## Ru(0001) with one hcp-bound O atom per four top-layer Ru atoms (2×2 periodicity), surface Ru atom (bonded to 9 Ru, and to O of the adsorbate; 1.2 Å below the adsorbate-free surface's top heavy atom) beside intact adsorbed EtOH, coverage 0.99 per nm²
r²SCAN ΔSCF on r²SCAN+rVV10 geometries results
Ru 3d5/2 core-level binding energy (CLBE, Fermi-level reference, aligned to one measured peak): 279.71 eV
XPS chemical shift of Ru 3d5/2 from the substrate component: -0.29 eV
initial-state contribution to the substrate-referenced ruthenium 3d5/2 binding-energy shift: -0.25 eV
ΔBE_final(Ru 3d5/2) vs. substrate peak: -0.04 eV

## bare RuAl(110) surface, surface Ru atom (bonded to H, 6 Al and 4 Ru, and to C of the adsorbate; 0.1 Å above the adsorbate-free surface's top heavy atom; one of 2 alike) beside intact adsorbed Sn(NMe2)4, coverage 1.00 per nm²
r²SCAN ΔSCF on r²SCAN+rVV10 geometries results
remark: its lab check passed, but had no case like this; partly dissociated, with a bond stretched by over 18%; its calibration, in a metal, may not carry over; at best metastable, as a reacted form is lower
Ru 3d5/2 core-level binding energy (CLBE, Fermi-level reference, aligned to one measured peak): 278.71 eV